HSE06 on r2SCAN geometries predicts that a Ga atom (bonded to 4 O; 2.64 Å from the defect) at an O vacancy holding two H (charge 0; as two H on metals; the missing O was bonded to 2 Ga and 1 Zn; nearest metals Ga at 1.7 Å, Zn at 2.0 Å, Ga at 2.0 Å, Ga at 3.1 Å and In at 3.4 Å) in amorphous oxide with a metal composition of In:Ga:Zn = 1:3:2 (remark: such values missed their lab check; a learned potential made the glass) has a quadrupole coupling C_Q of ⁷¹Ga of 26.0 MHz.
r2SCAN with semicore states predicts that a Ga atom (bonded to 5 O at 1.90 to 2.01 Å) in amorphous form of Ga₂O₃ (defect-free, quenched sample 3) (remark: such values missed their lab check; a learned potential made the glass; the sign means little, as η is near 1) has a quadrupole coupling C_Q of ⁷¹Ga of -17.4 MHz.
LAK on r2SCAN geometries gives a Ga atom (bonded to 4 O; 2.79 Å from the defect) at interstitial H (charge -1; as H on metal; nearest metals Zn at 1.6 Å, Zn at 1.7 Å, Ga at 2.5 Å, Ga at 2.8 Å and In at 3.5 Å) in amorphous form of InGaZnO₄ (remark: such values missed their lab check; a learned potential made the glass; usually not the lowest form at this charge; includes a lasting rearrangement of the glass) a quadrupole coupling C_Q of ⁷¹Ga of 25.3 MHz.
DFT-r2SCAN gives a Ga atom (bonded to 4 O; 3.69 Å from the defect) at an O vacancy (charge +2; the missing O was bonded to 3 Ga; nearest metals Ga at 1.8 Å, Ga at 2.1 Å, Ga at 2.3 Å, In at 2.8 Å and Ga at 3.3 Å) in amorphous oxide with a metal composition of In:Ga:Zn = 1:4:1 (remark: such values missed their lab check; a learned potential made the glass; includes a lasting rearrangement of the glass; the sign means little, as η is near 1) a quadrupole coupling C_Q of ⁷¹Ga of 11.3 MHz and a field-gradient asymmetry η of 0.90.
r2SCAN with semicore states gives a Ga atom (bonded to 6 O at 1.94 to 2.06 Å) in amorphous oxide with a metal composition of In:Ga:Zn = 3:2:1 (defect-free, quenched sample 2) (remark: such values missed their lab check; a learned potential made the glass) a quadrupole coupling C_Q of ⁷¹Ga of 7.5 MHz.
LAK on r2SCAN geometries predicts that a Ga atom (with a share of the trapped electrons; neighbours O at 1.86, 1.91 and 1.92 Å; nearest metal Ga at 2.40 Å; 3.16 Å from the defect) at interstitial H (charge -1; as a hydroxyl; nearest metals Zn at 2.5 Å, Ga at 2.5 Å, Ga at 2.6 Å, Ga at 2.8 Å and Ga at 3.2 Å) in amorphous oxide with a metal composition of In:Ga:Zn = 2:3:1 (remark: such values missed their lab check; a learned potential made the glass; metals trap two of the electrons, and in HSE06 such forms are almost never as stable as charge +1) has a quadrupole coupling C_Q of ⁷¹Ga of -27.6 MHz and a field-gradient asymmetry η of 0.16.
DFT-r2SCAN gives a Ga atom (bonded to 6 O at 1.97 to 2.05 Å) in amorphous oxide with a metal composition of In:Ga:Zn = 10:1:1 (defect-free, quenched sample 3) (remark: such values missed their lab check; a learned potential made the glass) a quadrupole coupling C_Q of ⁷¹Ga of -11.2 MHz and a field-gradient asymmetry η of 0.83.
LAK on r2SCAN geometries predicts that a Ga atom (bonded to 5 O; 3.96 Å from the defect) at an O vacancy holding two H (charge 0; as two H on metals; the missing O was bonded to 3 In; nearest metals In at 2.0 Å, In at 2.2 Å, In at 2.3 Å, Ga at 3.0 Å and Zn at 3.1 Å) in amorphous oxide with a metal composition of In:Ga:Zn = 4:2:3 (remark: such values missed their lab check; a learned potential made the glass) has a quadrupole coupling C_Q of ⁷¹Ga of 12.1 MHz.
LAK on r2SCAN geometries gives a Ga atom (bonded to 4 O at 1.80 to 1.92 Å) in a-In-Ga-O (cation ratio In:Ga = 1:1) (defect-free, quenched sample 1) (remark: such values missed their lab check; a learned potential made the glass) a quadrupole coupling C_Q of ⁷¹Ga of -22.4 MHz.
HSE06 on r2SCAN geometries predicts that a Ga atom (with a share of the trapped electrons; neighbours O at 1.88, 1.95 and 1.98 Å; nearest metal In at 2.60 Å; 2.37 Å from the defect) at interstitial H (charge -1; as a hydroxyl; nearest metals Ga at 2.4 Å, In at 2.7 Å, In at 2.8 Å, In at 2.8 Å and In at 3.2 Å) in amorphous In-Ga oxide (In:Ga = 2:1) (remark: such values missed their lab check; a learned potential made the glass; it may ionize in a larger cell; metals trap two of the electrons, and in HSE06 such forms are almost never as stable as charge +1) has a quadrupole coupling C_Q of ⁷¹Ga of -20.9 MHz and a field-gradient asymmetry η of 0.44.
r2SCAN with semicore states gives a Ga atom (bonded to 4 O at 1.82 to 1.92 Å) in amorphous oxide with a metal composition of In:Ga:Zn = 2:1:1 (defect-free, quenched sample 2) (remark: such values missed their lab check; a learned potential made the glass; the sign means little, as η is near 1) a quadrupole coupling C_Q of ⁷¹Ga of 21.4 MHz.
HSE06 on r2SCAN geometries gives a Ga atom (bonded to 5 O; to 4 O without the defect; 3.88 Å from the defect) at an O vacancy holding two H (charge 0; as two H on metals; the missing O was bonded to 3 Ga; nearest metals Ga at 1.6 Å, Ga at 2.2 Å, Ga at 3.1 Å, Zn at 3.2 Å and Ga at 3.3 Å) in a-Ga-Zn-O (cation ratio Ga:Zn = 2:1) (remark: such values missed their lab check; a learned potential made the glass) a quadrupole coupling C_Q of ⁷¹Ga of -11.0 MHz.